Simulation summary

Q: What does PET-MAD-S 1.6 (machine-learned potential) give for Al3In5 (Amm2) (remark: doubtful: the cell and its end members may not have kept one structure)?
A: The energy of mixing from Al and In in the P63/mmc structure is 160.2 meV/atom.